Computed values

1. CsKPb2Br6 in Amm2: DFT (PBEsol) mean distance from K to its 8 nearest neighbours 3.795 Å
2. Ti2Hf(11-20) slab in No. 187, slab thickness = 9.3 Å: DFT (PBEsol) work function 4.36 eV
3. BiNi2Y2Sb(11-20) slab in No. 160, slab thickness = 6.7 Å: DFT (LDA) work function 3.66 eV
4. CuIr in No. 187, neutral Vac_Ir center, cell size N_atoms = 36: vdW-DF-C09 density of states within about 0.4 eV of the Fermi level 1.035 states/eV per atom
5. GaMg2Li in No. 225: r²SCAN+rVV10 (remark: doubtful: the k-mesh, or the interpolation on it, may be too coarse) density of states within about 0.4 eV of the Fermi level 0.175 states/eV per atom
6. NaAgSe in P4/nmm, neutral Ag-on-Na antisite, 24-atom cell: PBE0 calculated widest gap near the Fermi level 1.587 eV, calculated gap between filled and empty levels 1.587 eV
7. Ge2Si3C3Sn2 in Cm, neutral Sn vacancy (4-fold site), 30-atom cell: DFT (PBEsol) density of states within about 0.4 eV of the Fermi level 0.279 states/eV per atom
8. Ga2TeSSe in No. 9: MACE-MPA-0 (machine-learned potential) transverse speed of sound in a polycrystal 1.972 km/s, elastic Debye temperature 216.1 K
9. ZnO in F-43m, (110) surface, 11.3 Å film: DFT (r2SCAN) mean distance to the nearest neighbour 1.934 Å, distance between the film's outermost nuclei 9.673 Å, shortest distance between two atoms 1.857 Å
10. ZnCdO2 in No. 115: hybrid DFT (HSE06) calculated band gap 1.46 eV
11. PdCo3V3TiSi4 in No. 6: SevenNet-l3i5 (machine-learned potential) bulk modulus 187 GPa
12. GeS, sheet: DFT (PBE) lattice constant a 3.631 Å, lattice constant b 4.537 Å, mean distance to the nearest neighbour 2.424 Å, height between the outermost atoms 2.572 Å, mean distance from S to its 3 nearest neighbours 2.447 Å
13. TiNb4CN4 in C2/m, neutral C interstitial, 30-atom cell, from the pure elements: DFT (PBE) (remark: doubtful: it includes the strain energy of another functional's geometry) formation energy 4.76 eV
14. cadmium chloride, Sb_Cd center in a sheet, 25% Sb-doped: DFT (LDA) electron affinity 5.00 eV
15. monoclinic As2Se3 in P21/c, sheet, 2 layers: r²SCAN+rVV10 electron affinity 3.81 eV
16. L12 lanthanum tristannide, neutral La_i center, cell size N_atoms = 32: DFT (LDA) density of states within about 0.4 eV of the Fermi level 0.533 states/eV per atom
17. Cu3Au-type Cu3Pd(111) slab, slab thickness = 8.6 Å: PW91 work function 4.78 eV
18. TiSi in P63/mmc, (10-10) surface, 5.9 Å film: DFT (r2SCAN) work function 4.50 eV
19. AlGaB2N4 in No. 156, C_N center (next to 1 B), 1 in every 16 substituted: DFT (PBE) (remark: doubtful: it includes the strain energy of another functional's geometry) substitution energy 3.24 eV
20. L12-ordered PtFe3(111) slab, slab thickness = 4.3 Å: MEAM (force field) surface energy 2.31 J/m2
21. Si2CGe(11-20) slab in No. 160, slab thickness = 7.0 Å: DFT (PBEsol) work function 4.68 eV
22. hexagonal germanium dioxide, N_O center, 1 in every 18 substituted: DFT (PBEsol) net spin moment of the cell 1 μB
23. AlGa2PAs2(11-20) slab in No. 156, slab thickness = 8.0 Å: DFT (PBE) mean distance to the nearest neighbour 2.410 Å, distance between the film's outermost nuclei 6.623 Å, shortest distance between two atoms 2.340 Å
24. In2PSb in No. 160: PET-MAD-S 1.6 (machine-learned potential) bulk modulus 51 GPa
25. Mg17La2 in P63/mmc, neutral La vacancy (18-fold site), 38-atom cell: PW91 density of states within about 0.4 eV of the Fermi level 0.460 states/eV per atom
26. NbSSe, P_Se center in a sheet, 25% P-doped: r²SCAN+rVV10 density of states within about 0.4 eV of the Fermi level 0.636 states/eV per atom
27. MoW2Si6 in No. 69, As_Si center (next to 1 Mo, 5 Si and 4 W), 1 in every 18 substituted: DFT (PBEsol) density of states within about 0.4 eV of the Fermi level 0.164 states/eV per atom
28. sodium orthovanadate(100) slab in No. 121, slab thickness = 7.5 Å: DFT (PBEsol) ionization potential 5.53 eV
29. rock-salt InSe in Fm-3m: DFT (PBE) lattice constant a 5.909 Å, density 6.239 g/cm³, mean distance to the nearest neighbour 2.954 Å, shortest distance between two atoms 2.954 Å [measured: InSe (phase not stated): density 5560 kg/m³, or 5.56 g/cm³]
30. MoTa4S10 in No. 8: PBE+D3(BJ) mean spacing of the layers 5.942 Å
31. zirconia, (100) surface slab, ≈9-Å-thick layer: HSE06@PBE calculated band gap 4.89 eV
32. GeSc2Te4 in I-4m2: MACE-MPA-0 (machine-learned potential) formation energy -0.83 eV/atom